Simulation summary

compound	space group	case	functional	formation energy of a vacancy of the most electronegative species [eV]	change in total supercell magnetisation on introducing a vacancy [μB]
CoVO4	Cmcm, orthorhombic	neutral vacant O site	r²SCAN+U	3.47	2